First-principles data

| crystal | space group | functional | imaginary part of the interband dielectric function at 3 eV | imaginary part of the interband dielectric function at 5 eV |
|---|---|---|---|---|
| Rh3Zn2 | P4/mmm | r2SCAN | 12 | 4.9 |